Calculated properties

CdGeP<sub>2</sub> (Pna2<sub>1</sub>, No. 33) / TASK / computed excess of the least direct gap over the band gap in TASK: 0.10 eV